Computed values

formula, symmetry, system, theory, remark, result
ordered Cd0.2Mg0.8O, "I-4m2, #119", applied [001]–[100] shear of +6.75%, DD-r2SCANH, -, calculated minimum direct band gap 4.825 eV
Ca2HfZrO6, C2/m, -, r2SCAN, -, heat of formation -3.56 eV per atom
InB3Sb4, "Cm, #8", -, r2SCAN+D4+SOC, -, electronic density of states near the Fermi level (within about 0.2 eV) 0.076 states/eV per atom
Ti2Ru3Ga, "P4/mmm, #123", -, HSE06, -, G_Hill 118.6 GPa; Young's modulus (Voigt–Reuss–Hill average) 305.5 GPa; c11 454.5 GPa; c12 127.4 GPa; c13 140.6 GPa; c33 434.9 GPa
Ag2ScAlO4, "P-3m1, #164", 1/1 superlattice, SCAN, doubtful: it includes the strain energy of another functional's geometry, heat of formation -2.34 eV per atom
Mo3Nb, "Cmcm, #63", keeping the Ta3Nb lattice, r2SCAN+D3(BJ)-ATM+SOC, -, electronic density of states near the Fermi level (within about 0.2 eV) 0.484 states/eV per atom
Hf2Zr3In, "P4/mmm, #123", -, PBEsol, -, volume 21.9 Å^3/atom
PbOsF6, R-3, -, BEEF-vdW, -, electronic density of states near the Fermi level (within about 0.2 eV) 0.731 states/eV per atom; spin polarization ratio near the Fermi energy -100 %; maximum site-projected spin moment 1.586 μB
Al6AsSb5, P3m1, -, PBEsol, -, theoretical density 4.166 g/cm3; average nearest-neighbor distance 2.611 Å; lattice constant a 4.300 Å; c-axis length 21.05 Å; average Al-site bond length (4 nearest neighbors) 2.633 Å
KBiF4, "P4/mmm, #123", -, LDA, -, G_Hill 29.25 GPa; Young's modulus (Voigt–Reuss–Hill average) 77.37 GPa; c11 136.2 GPa; c12 55.39 GPa; c13 46.60 GPa
BaCu2O3, "Cmmm, #65", -, r2SCAN, "doubtful: differences from other cells or methods may come from unequal k-meshes, smearings or other settings", maximum zone-centre phonon frequency ω_max of the modelled cell 604.1 cm⁻¹
In5AlN5As, "P3m1, #156", -, HSE06, -, electronic density of states near the Fermi level (within about 0.4 eV) 0.080 states/eV per atom
LuH2S2Cl, "P21/m, #11", -, r2SCAN, -, mean Lu–neighbor distance (8 nearest neighbors) 2.790 Å
LaGeS, "P4/nmm, #129", -, r2SCAN+SOC, -, heat of formation -1.57 eV per atom
Zn2SeTe, I-42d, -, LDA, -, electron effective mass m* 0.08 mₑ
BaHgF4, "P4/mmm, #123", -, r2SCAN, -, volume 16.9 Å^3/atom
Hf2VAu, "P4/mmm, #123", -, HSE06, "doubtful: the average over energy may be far from the value at the Fermi level itself, and can even change the other way", electronic density of states near the Fermi level (within about 0.2 eV) 0.805 states/eV per atom
BaMg2Zn2, "I4/mmm, #139", -, MS-B86bl, -, heat of formation -0.13 eV per atom
ordered Mg0.5Zn0.5Te, "P-4m2, #115", +1.5% biaxial strain parallel to (100), AM05, -, calculated minimum direct band gap 1.505 eV
Cd3HgZn2Te6, "Cm, #8", -, PBEsol, -, K_0 44 GPa
KNa2PO3S, "Cm, #8", -0.5% biaxial strain parallel to (001), PBEsol, -, lowest optical phonon frequency at Γ (imaginary shown as negative) 81.08 cm⁻¹; one-third of the trace of the high-frequency dielectric tensor 2.818; static refractive index n(0) averaged over directions 1.679
Pd3CuAg2O6, "P2/m, #10", -, r2SCAN, -, calculated E_gap 0.00 eV
VRh2Pt, "Ama2, #40", -, PBEsol, -, K_0 287 GPa
Sr2CdAs2, "Cmc21, #36", -, AM05, -, calculated E_gap 0.51 eV
ordered Ba0.5Sr0.5AgP, "P-3m1, #164", -3.6% biaxial strain parallel to (0001), r2SCAN, -, ε_⊥ (normal to the (0001) plane) 2.781 %
Ti2Nb2SeS, Imma, -, r2SCAN+D3(BJ), -, electronic density of states near the Fermi level (within about 0.4 eV) 0.590 states/eV per atom; maximum zone-centre phonon frequency ω_max of the modelled cell 334.4 cm⁻¹; mixing energy relative to TiNbSe and TiNbS in the P4/nmm structure 6.948 meV per atom
trichromium silicide, "Fm-3m, #225", keeping the Co3Si lattice, PBEsol, -, total magnetic moment per atom 0.00 μB/atom
hafnium germanate, "Pmmm, #47", -, mBJ, -, calculated E_gap 3.06 eV
Ti4ZnCoN2, "Amm2, #38", -, r2SCAN, -, mean Co–neighbor distance (2 nearest neighbors) 2.450 Å
InAl2PAs2, "I-4m2, #119", -, PET-OMat-S (machine-learned potential), -, heat of formation -0.42 eV per atom
CuHg2GaS4, "I-42m, #121", -, PET-OMat-S (machine-learned potential), -, volume 22.8 Å^3/atom
Pd2Cl5F3, "Cm, #8", -2.4% biaxial strain parallel to (001), r2SCAN, -, lowest optical phonon frequency at Γ (imaginary shown as negative) 59.00 cm⁻¹